Simulation summary

Formula & Symmetry & Case & Method & Remark & Result \\
\hline
amorphous InGaZnO4 with 6.9 OH per nm² & - & gain peak (mostly the O-H stretch of hydrogen-bonded OH bonded to Ga and In; the higher in wavenumber of 2 such) in the infrared difference spectrum (after less before, reacting groups only, field normal to the surface, 20 cm-1 line width) of the step O-H* + O-WF5* → (O)2WF4* + HF (earlier: WF6 binds at O-H and loses F as HF), 1.2 nm² cell & r2SCAN+rVV10 & such values missed their lab check in r2SCAN+rVV10; one small patch, and a learned potential made the glass; the product may have lower forms & ω_harm 3576 1/cm \\
hydroxylated monoclinic HfO₂(-111) slab carrying 2.3 bridging and 2.3 terminal OH groups per square nanometer & - & band of the Hf-O stretch of O bonded to two Hf (mixed with the antisymmetric Hf-O stretch of O bonded to four Hf; one mode per cell) at the reacting site after the step O-H* + Hf(OMe)4 → O-Hf(OMe)3* + MeOH, simulation cell of 1.3 nm² & rev-vdW-DF2 & such values missed their lab check in r2SCAN+rVV10; the product may have lower forms & ω_harm 529 1/cm \\
amorphous SiO₂ with 4.1 OH/nm² & - & band of the bend of OH bonded to Si (mixed with the motion of the slab's own bonds; the higher in wavenumber of 2 such; one mode per cell) at the reacting site before the step O-H* + SiCl4 → O-SiCl3* + HCl, simulation cell of 1.5 nm² & r2SCAN+rVV10 & such values missed their lab check in r2SCAN+rVV10; one small patch, and a learned potential made the glass; less sure, as it couples to atoms that were held & ω_harm 868 1/cm \\
hexagonal La2O3 & P-3m1 & Y on La's site next to interstitial H, charge +1, C1 symmetry, local vibrational mode: the 3rd highest of 3, a bend or wag of H across its bond to O & HSE06 at r2SCAN's lattice & - & harmonic vibrational wavenumber 701 1/cm \\
β-Si3N4(0001) with 6.0 NH2 and 6.0 NH per nm² & - & band of the rock of NH2 bonded to Hf and Si (mixed with the Si-N stretch of NH2 bonded to Hf and Si; one mode per cell) at the reacting site before the step N-HfCl2(NH2)* + NH3 → N-HfCl(NH2)2* + HCl (earlier: HfCl4 binds at N-H and loses Cl as HCl, then NH3 replaces the grafted group's Cl with NH2, releasing HCl), 1.5 nm² cell & GGA-PBEsol & such values missed their lab check in r2SCAN+rVV10 & ω_harm 816 1/cm \\
hydroxylated (0001) surface of α-Al₂O₃ at a bridging OH coverage of 15.3 nm⁻² & - & band of the bend of OH bonded to two Al (mixed with the symmetric N-C stretch of CH3 bonded to N; rock of CH3 bonded to N; the higher in wavenumber of 2 such; one mode per cell) at the reacting site after the step O-H* + SiMe2(NMe2)2 → O-SiMe2(NMe2)* + HNMe2, simulation cell of 1.4 nm² & GGA-PBEsol & such values missed their lab check in r2SCAN+rVV10; the product may have lower forms & ω_harm 1024 1/cm \\
clean Ru(0001) surface & - & band of the antisymmetric C-H stretch of CH2 bonded to C and three Ru (one mode per cell) at the reacting site after the step ZnEt2 → ZnEt* + Et*, simulation cell of 1.0 nm² & GGA-PBEsol & such values missed their lab check in r2SCAN+rVV10; the product may have lower forms & ω_harm 2173 1/cm \\
hafnium(IV) silicate (HfSiO₄) & I4₁/amd & B on the Si site paired with a Si antisite on the Hf site, charge -1, Cs symmetry, local vibrational mode: the highest of 3, mostly of atoms other than the defect's B, in a phonon gap & r²SCAN & its lab check passed, but had no case like this & harmonic vibrational wavenumber 846 1/cm; harmonic vibrational frequency (96-site supercell, single k-point) 849 1/cm; harmonic LVM frequency for ¹⁰B instead of ¹¹B at the defect B site 850 1/cm; ω_harm (¹⁶O→¹⁸O, one O at 1.57 Å from defect B) 817 1/cm \\
zinc-blende indium monophosphide & - & P antisite on the In site paired with a H interstitial, charge +1, C3v symmetry, local vibrational mode: the 9th highest of 9 found about its light atoms, 2-fold degenerate, in a phonon gap & r²SCAN & its lab check passed, but had no case like this; further local modes may be missing & harmonic vibrational wavenumber 188 1/cm \\
clean Mo(110) surface & - & loss peak (mostly the antisymmetric stretch of H bonded to Mo and Si) in the infrared difference spectrum (after less before, reacting groups only, field normal to the surface, 20 cm-1 line width) of the step SiH3* → SiH2* + H* (earlier: SiH4 dissociates at its bond to H), simulation cell of 1.1 nm² & r2SCAN+rVV10 & such values missed their lab check in r2SCAN+rVV10; the product may have lower forms & ω_harm 1040 1/cm \\
bare Si(001)-2×1 & - & band of the wag of BH2 bonded to Si and Sn (one mode per cell) at the reacting site after the step BH3(g) → BH2* + H* (at the two atoms of one dimer (bare Si and bare Sn)), simulation cell of 2.4 nm² & rev-vdW-DF2 & the product may have lower forms & ω_harm 721 1/cm \\
hexagonal germanium(IV) oxide & - & N on the O site paired with a H interstitial, charge 0, C1 symmetry, local vibrational mode: the 3rd highest of 3, a bend or wag of H across its bond to N, in a phonon gap & PBEsol at r2SCAN's lattice & its lab check passed, but had no case like this & harmonic vibrational wavenumber 685 1/cm \\